baddeleyite-type HfO2, substitutional vanadium on the hafnium site, charge +2, spin 1/2, about C1 symmetry, nucleus: O with 1 V at 1.87 Å and 3 Hf at 2.29 to 2.78 Å, 2.44 Å from the atom with the most spin by PBEsol on HSE06 geometries (remark: a lower, rearranged state exists) => ¹⁷O isotropic hyperfine coupling constant -13.4 MHz, ¹⁷O dipolar hyperfine coupling T (A∥ = a_iso + 2T) -16.4 MHz, nuclear quadrupole coupling constant of ¹⁷O 1.92 MHz, ∫(ρ↑ − ρ↓) dV over the atom's Voronoi cell 0.108 electrons
baddeleyite (ZrO2), substitutional selenium on the oxygen site, charge +1, spin 1/2, on the O site with 3 Zr at a mean 2.09 Å, about C1 symmetry, nucleus: O with 3 Zr at 2.09 to 2.18 Å, 3.04 Å from the atom with the most spin by DD-PBE0 on HSE06 geometries (remark: this charge is never the stable one) => ¹⁷O isotropic hyperfine coupling constant -6.69 MHz, ¹⁷O dipolar hyperfine coupling T (A∥ = a_iso + 2T) -3.93 MHz, nuclear quadrupole coupling constant of ¹⁷O 1.57 MHz, ∫(ρ↑ − ρ↓) dV over the atom's Voronoi cell 0.028 electrons
α-Al2O3 (space group R-3c), complex formed by substitutional silicon on the aluminum site and substitutional gallium on the aluminum site, charge 0, spin 1/2, about C3 symmetry, nucleus: O with 4 Al at 1.86 to 2.00 Å, 3.09 Å from the atom with the most spin, mean of 3 alike by r2SCAN on HSE06 geometries (remark: this charge is never the stable one; in a test radical the isotropic part was over 25% off the all-electron value) => ¹⁷O isotropic hyperfine coupling constant -8.20 MHz, ¹⁷O dipolar hyperfine coupling T (A∥ = a_iso + 2T) -0.69 MHz
HfZrO4 (space group Pc), complex formed by the oxygen vacancy and substitutional scandium on the hafnium site, polar orthorhombic phase, Hf and Zr in alternate (001) planes, charge 0, spin 1/2, on the O site with 2 Hf and 1 Zr at a mean 2.11 Å, about C1 symmetry, nucleus: O with 2 Hf at 2.09 to 2.34 Å and 2 Zr at 2.18 to 2.22 Å, 2.22 Å from the atom with the most spin by HSE => ¹⁷O isotropic hyperfine coupling constant -12.0 MHz, ¹⁷O dipolar hyperfine coupling T (A∥ = a_iso + 2T) -3.98 MHz, ∫(ρ↑ − ρ↓) dV over the atom's Voronoi cell 0.067 electrons, PAW-sphere s spin population of the atom 0.001 electrons, N_p↑ − N_p↓ in the atom's PAW sphere 0.015 electrons
beta-Ga2O3 (space group C2/m), complex formed by substitutional lithium on the gallium site and substitutional fluorine on the oxygen site, charge +2, spin 3/2, on the Ga site with 4 O at a mean 1.84 Å and the O site with 4 Ga at a mean 2.01 Å, about Cs symmetry, nucleus: O with 1 Li at 1.89 Å and 2 Ga at 1.89 to 2.02 Å, 2.99 Å from the atom with the most spin, mean of 2 alike by PBEsol on HSE06 geometries (remark: the ground state is unsure) => ¹⁷O isotropic hyperfine coupling constant -10.9 MHz, ¹⁷O dipolar hyperfine coupling T (A∥ = a_iso + 2T) -32.2 MHz, nuclear quadrupole coupling constant of ¹⁷O -8.08 MHz, ∫(ρ↑ − ρ↓) dV over the atom's Voronoi cell 0.641 electrons
rutile GeO2 (space group P42/mnm), Fe on Ge's site, charge 0, spin 1, about D2h symmetry, nucleus: O with 3 Ge at 1.87 to 1.91 Å, 3.35 Å from the atom with the most spin, mean of 4 alike by r2SCAN on HSE06 geometries (remark: in a test radical the isotropic part was over 25% off the all-electron value) => ¹⁷O isotropic hyperfine coupling constant 0.07 MHz, ¹⁷O dipolar hyperfine coupling T (A∥ = a_iso + 2T) -0.27 MHz
cubic Y2O3 (space group Ia-3), Cu on Y's site, charge -1, spin 1/2, on the Y site with 6 O at a mean 2.28 Å, about C1 symmetry, nucleus: O with 1 Cu at 2.07 Å and 3 Y at 2.28 to 2.37 Å, 2.07 Å from the atom with the most spin, mean of 2 alike by PBEsol on HSE06 geometries => ¹⁷O isotropic hyperfine coupling constant -30.7 MHz, ¹⁷O dipolar hyperfine coupling T (A∥ = a_iso + 2T) -15.3 MHz, nuclear quadrupole coupling constant of ¹⁷O -3.86 MHz, ∫(ρ↑ − ρ↓) dV over the atom's Voronoi cell 0.098 electrons